Computed values

crystal; space group; method; remark; result
Fr₄CuSb₂Cl₁₂; C2/m, No. 12; hybrid DFT (HSE06); -; magnitude of the largest Cu magnetic moment within atomic spheres 0.61 μB
SrZr₂N₃; Immm, No. 71; DFT (r2SCAN); metallic, and in good metals electrons carry most of the heat; "B/G 1.97; compressional wave velocity 6.68 km/s; transverse sound velocity 3.67 km/s; mean acoustic wave velocity 4.09 km/s; T_Debye 493 K; minimum lattice thermal conductivity 1.3 W m⁻¹ K⁻¹"
LiGaHfCl₆; P3̄1c, No. 163; r2SCAN+rVV10; -; "chlorine electric field gradient (Vzz) 6.38 ×10²¹ V/m²; (Vxx − Vyy)/Vzz at the Cl site 0.50; abs(CQ) for Cl 12.6 MHz; max. NQR freq. (Cl) 6.55 MHz"
Sc₄Co₂Pt; R3̄m, No. 166; DFT (r2SCAN); -; resistivity–mean free path product along the worst axis 18.5 ×10⁻¹⁶ Ω m²
LaMgIn4O8; R3m; DFT (r2SCAN); -; "plasma frequency 2.47 eV; rms Fermi velocity ⟨v_F²⟩^(1/2) 5.53 ×10⁵ m/s; bulk resistivity × electron mean free path 46.2 ×10⁻¹⁶ Ω m²"
CaAgSbTe₃; P2₁/m, No. 11; r2SCAN shifted to the HSE06 gap + spin-orbit coupling; -; "calculated optical absorption onset relative to Eg 0.15 eV; optical absorption edge at 10 μm⁻¹ (direct transitions only) 1.61 eV; α at 589 nm (direct transitions only) 29 per μm; limiting efficiency of a 0.5-micrometre-thick solar cell based on the direct absorption spectrum 27.0 %"
Hf4Cu2AsP; Pm; DFT (r2SCAN); -; "PDOS(EF) of hafnium 5d orbitals per eV per atom of Hf 0.82; PDOS(EF) of copper 3d orbitals per eV per atom of Cu 0.15; PDOS(EF) of arsenic 4s orbitals per eV per atom of As 0.010; PDOS(EF) of arsenic 4p orbitals per eV per atom of As 0.075; PDOS(EF) of phosphorus 3p orbitals per eV per atom of P 0.071"
ScPdCu; I4mm, No. 107; DFT (r2SCAN); -; "number of 3d electrons per scandium atom in filled states 1.8; Sc 3d-band center vs. EF (occupied states) -2.14 eV; number of 4d electrons per palladium atom in filled states 9.4; Pd 4d-band center vs. EF (occupied states) -3.21 eV; number of 3d electrons per copper atom in filled states 9.7; Cu 3d-band center vs. EF (occupied states) -2.81 eV"